Simulation summary

Task: estimate the rev-vdW-DF2 result for BHOC(CH3)(CHC(CH3)(O))* → acac* + BH* on Ru(10-11) (acac: acetylacetonate) (remark: this method missed its lab check; a lower path, on which other bonds change too, may exist; the barrier may be too low, as DFT didn't follow the whole path).
Answer: activation barrier from the adsorbed reactant 1.05 eV

Task: estimate the optB88-vdW//rev-vdW-DF2 result for CCO(a) → C2(a) + O(a) on the Mo(111) facet (remark: the same calculation in rev-vdW-DF2 missed its lab check).
Answer: activation barrier from the adsorbed reactant 0.63 eV

Task: estimate the rev-vdW-DF2 result for PF3(a) → PF2(a) + F(a) on the Rh(111) facet (remark: this method missed its lab check).
Answer: activation barrier from the adsorbed reactant 1.00 eV and energy of the transition state relative to the gas-phase reactant -0.81 eV

Q: What does r²SCAN+rVV10//rev-vdW-DF2 give for the breakdown of surface-bound CH3 to adsorbed CH2 and one H adatom on iridium (111) precovered with 7.8 × 10¹⁴ CH3/cm² (periodic surface cell of 1.03 square nanometres) (remark: the same calculation in rev-vdW-DF2 missed its lab check on clean surfaces' barriers)?
A: The activation barrier from the adsorbed reactant is 0.27 eV and the energy of the transition state less that on the clean surface, both relative to the gas is 0.99 eV.